Calculated properties

Compound  Space group  Case  Functional  Remark  Isotropic ¹⁷O hyperfine coupling a [MHz]  Axial ¹⁷O hyperfine coupling b (A∥ = a + 2b) [MHz]  Net spin on the atom (in its Voronoi cell) [electrons]  Net s spin on the atom (in its PAW sphere) [electrons]  Net p spin on the atom (in its PAW sphere) [electrons]
monoclinic HfO2  P21/c, No. 14  Ag_i center, charge 0, spin 1/2, about C1 symmetry, nucleus: O with 3 Hf at 2.03 to 2.15 Å, 2.56 Å from the atom with the most spin  HSE  this charge is never the stable one  -11.9  -7.48  0.057  0.001  0.032